| formula | case | functional | remark | result |
|---|---|---|---|---|
| amorphous indium gallium oxide (3:1 In:Ga) with one O replaced by N | at an O site originally bonded to In at 2.06 Å, In at 2.07 Å, In at 2.10 Å | HISS | a learned potential made the glass; not checked against measurements, and a related check on crystals missed; one site in one model | reaction energy of filling the O vacancy (negative if favourable) (from ½N2, charge 0 when empty and -1 when filled, Fermi level at the conduction band minimum) 1.06 eV; reaction energy of filling the O vacancy (negative if favourable) (from ½N2, charge +2 when empty and -1 when filled, Fermi level at the conduction band minimum) 1.14 eV |
| fluorine incorporated in place of oxygen in the amorphous InGaZnO4 network | at an O site originally bonded to Zn at 1.96 Å, In at 2.03 Å, In at 2.08 Å | HISS | a learned potential made the glass; not checked against measurements; one site in one model | reaction energy of filling the O vacancy (negative if favourable) (from ½F2, charge 0 when empty and +1 when filled, Fermi level at the conduction band minimum) -3.64 eV; reaction energy of filling the O vacancy (negative if favourable) (from ½F2, charge +2 when empty and +1 when filled, Fermi level at the conduction band minimum) -4.42 eV |
| N on O's site in amorphous In-Ga-Zn oxide (In:Ga:Zn = 2:3:1) | at an O site originally bonded to Ga at 1.95 Å, Ga at 2.12 Å, In at 2.13 Å, In at 2.30 Å | DD-PBE0 | a learned potential made the glass; not checked against measurements, and a related check on crystals missed; one site in one model | reaction energy of filling the O vacancy (negative if favourable) (from ½N2, charge 0 when empty and -1 when filled, Fermi level at the conduction band minimum) -0.80 eV; reaction energy of filling the O vacancy (negative if favourable) (from ½N2, charge +2 when empty and -1 when filled, Fermi level at the conduction band minimum) -1.99 eV |
| F occupying the oxygen site in amorphous 1:3:6 In-Ga-Zn oxide | at an O site originally bonded to Ga at 1.82 Å, Ga at 1.83 Å, Zn at 1.98 Å | HISS | a learned potential made the glass; not checked against measurements; one site in one model | reaction energy of filling the O vacancy (negative if favourable) (from ½F2, charge 0 when empty and +1 when filled, Fermi level at the conduction band minimum) -3.62 eV; reaction energy of filling the O vacancy (negative if favourable) (from ½F2, charge +2 when empty and +1 when filled, Fermi level at the conduction band minimum) -5.89 eV |
| F occupying the oxygen site in amorphous 4:1:1 In-Ga-Zn oxide | at an O site originally bonded to Ga at 1.82 Å, In at 2.11 Å, In at 2.17 Å | HISS | a learned potential made the glass; not checked against measurements; one site in one model | reaction energy of filling the O vacancy (negative if favourable) (from ½F2, charge 0 when empty and +1 when filled, Fermi level at the conduction band minimum) -4.79 eV; reaction energy of filling the O vacancy (negative if favourable) (from ½F2, charge +2 when empty and +1 when filled, Fermi level at the conduction band minimum) -4.75 eV |
| amorphous indium zinc oxide (1:5 In:Zn) with one O replaced by N | at an O site originally bonded to Zn at 1.95 Å, Zn at 1.96 Å, Zn at 1.96 Å, Zn at 2.01 Å | DD-PBE0 | a learned potential made the glass; not checked against measurements, and a related check on crystals missed; one site in one model | reaction energy of filling the O vacancy (negative if favourable) (from ½N2, charge 0 when empty and -1 when filled, Fermi level at the conduction band minimum) 0.06 eV; reaction energy of filling the O vacancy (negative if favourable) (from ½N2, charge +2 when empty and -1 when filled, Fermi level at the conduction band minimum) 0.14 eV |
| F occupying the oxygen site in amorphous 10:1:1 In-Ga-Zn oxide | at an O site originally bonded to In at 2.09 Å, In at 2.15 Å, In at 2.26 Å, In at 2.42 Å | DFT-HSE06 | a learned potential made the glass; not checked against measurements; one site in one model | reaction energy of filling the O vacancy (negative if favourable) (from ½F2, charge 0 when empty and +1 when filled, Fermi level at the conduction band minimum) -4.48 eV; reaction energy of filling the O vacancy (negative if favourable) (from ½F2, charge +2 when empty and +1 when filled, Fermi level at the conduction band minimum) -4.26 eV |
| amorphous indium gallium oxide (1:2 In:Ga) with one O replaced by Cl | at an O site originally bonded to Ga at 1.84 Å, Ga at 1.88 Å, In at 2.17 Å | HSE06 (relaxed in HSE06) | a learned potential made the glass; not checked against measurements; one site in one model | reaction energy of filling the O vacancy (negative if favourable) (from ½Cl2, charge 0 when empty and +1 when filled, Fermi level at the conduction band minimum) -1.91 eV; reaction energy of filling the O vacancy (negative if favourable) (from ½Cl2, charge +2 when empty and +1 when filled, Fermi level at the conduction band minimum) -0.59 eV |